First-principles data

silicon-I, substitutional oxygen dopant (O_Si), neutral, O relaxed off the site, like an interstitial beside a vacancy | r2SCAN meta-GGA | O off-site displacement Δr: 1.08 angstrom
zinc-blende gallium arsenide (F-43m), oxygen substituting for arsenic (O_As), charge -1, O relaxed off the site | r2SCAN meta-GGA | O off-site displacement Δr: 0.80 angstrom
beta-Si3N4 (P63/m), O on N's site, 2c (on the threefold axis) N site, charge -1 | r2SCAN meta-GGA | O off-site displacement Δr: 0.21 angstrom